DFT results

optB88-vdW gives CsCl-type CsBr (Pm-3m) a theoretical smallest direct gap of 4.415 eV. Experiment gives it a band gap of 7.3 eV (CsCl type, mostly low-temperature values).